{"compound": "CsPbI2Br", "space_group": "Pmmm", "system": "started as P21/m", "method": "DFT (LDA)", "energy relative to the Pmmm structure [meV/atom]": -0.13}